Computed values

Task: estimate the HISS+SOC result for the (001) surface plane of BaCuBSe₃ (space group C2/m) (14.1 Å thick film).
Answer: ionisation energy 5.2 eV

Task: estimate the DFT (LDA) result for a 2D slab of thallium oxychloride (space group Pmmn) (2 ML).
Answer: ionisation energy 7.6 eV

Q: What does LAK give for the (001) surface plane of NaGaAs (space group C2/m) (14.2 Å thick film)?
A: The ionisation energy is 3.1 eV.

Task: estimate the HISS result for the (010) surface plane of CdSnZnO₃ (space group P2₁/m) (4.4 Å thick film).
Answer: ionisation energy 6.4 eV

Q: What does DFT-r2SCAN give for the (112̄0) surface plane of ordered Mg₀.₅Cd₀.₅Te (space group R3m) (11.4 Å thick film)?
A: The ionisation energy is 5.7 eV.

Task: estimate the DFT-HSE06 result for a (101̄1) slab of strontium oxide (≈15-Å-thick layer).
Answer: ionisation energy 5.3 eV

Q: What does r2SCAN+rVV10+SOC give for the (110) surface of CsAuC2 (space group P4/mmm) (10.0 Å film)?
A: The ionisation energy is 4.4 eV.

Q: What does HSE06@PBE give for the (101̄0) surface plane of magnesium sulfide (space group P6₃mc) (6.9 Å thick film)?
A: The ionisation energy is 7.4 eV.

Q: What does DFT-PBEsol give for a (001) slab of RbAgS₃ (thickness ≈ 10 Å, indices referred to the ordered cell, Se substituted for the outermost S)?
A: The ionisation energy is 4.7 eV.

Task: estimate the DFT-PBEsol result for the (112̄0) surface plane of CsLaTe₂ (space group R3m) (11.7 Å thick film).
Answer: ionisation energy 4.1 eV

Task: estimate the DFT (LDA) result for a (100) slab of KNa₂VO₄ (thickness ≈ 14 Å, indices referred to the ordered cell, Se substituted for the outermost O).
Answer: ionisation energy 6.3 eV

Task: estimate the PBEsol+D3 result for the (100) surface plane of LiSrBi (space group P4/nmm) (9.6 Å thick film).
Answer: ionisation energy 3.3 eV

Task: estimate the MS-PBEl result for the (100) surface of CaMgGe (space group Pnma) (11.1 Å film).
Answer: ionisation energy 2.0 eV

Task: estimate the HISS result for the (010) surface of TlHClBr (space group Cm) (12.5 Å film).
Answer: ionisation energy 6.9 eV

Task: estimate the r2SCAN+D3(BJ) result for the (100) surface plane of disodium cyanamide (space group C2/m) (14.2 Å thick film).
Answer: ionisation energy 4.3 eV

Task: estimate the HISS result for the (100) surface plane of Rb₂PdH₄ (space group P4₂/mnm) (11.6 Å thick film).
Answer: ionisation energy 5.6 eV